Computed values

At the RPBE//r²SCAN+rVV10 level, the reaction WOCl4 → WOCl3* + Cl* on pristine (100) surface of TiN (simulation cell cross-section 1.16 nm²) (remark: r2SCAN+rVV10 missed its lab check on barriers) shows a ΔE‡ (from the adsorbed state) of 0.71 eV and an apparent activation energy relative to the separated reactants of -1.86 eV.
According to rev-vdW-DF2, the band of the Mo-N stretch of NH2 bonded to Mo (one mode per cell) at the reacting site after the step N-MoF5* + NH3 → N-MoF4(NH2)* + HF (earlier: MoF6 binds at N-H and loses F as HF; one surface proton had also moved) on β-Si3N4(0001) with NH2 and NH coverages of 6.0 and 6.0 nm⁻² (supercell cross-section 1.5 nm²) (remark: the product may have lower forms) has a mean internuclear distance r of the bonds taking part in the stretch of 1.945 Å.
At the r²SCAN + a Boltzmann size-effect model level, L12 YIn3 ((111) surface orientation, in-plane transport direction orthogonal to [10-1], no grain boundaries, purely diffuse surface scattering) (remark: not checked against measurements; its bulk resistivity comes from a calculation that missed its lab check) shows a film resistivity ρ at t = 5 nm, T = 295 K of 22.5 μΩ-cm, a film resistivity ρ at t = 10 nm, T = 295 K of 18.2 μΩ-cm and a film resistivity ρ at t = 20 nm, T = 295 K of 15.7 μΩ-cm.
At the r²SCAN+rVV10 level, the reaction OH(surface) + HCl(g) → Cl(surface) + H2O(g) on GaN(0001) surface with 3/4 ML OH and 1/4 ML H2O atop Ga, after substitution of Cl for 8.6 OH per nm² (1.05 nm^2 surface supercell) (remark: not checked against measurements; a rebuilt layer, which a real surface needn't reach; the polar slab has an unscreened field; the starting surface has a lower form) shows an average reaction energy from zero to this coverage of -0.26 eV and an interval-averaged reaction energy (coverage from 5.7/nm² to the current coverage) of 0.11 eV.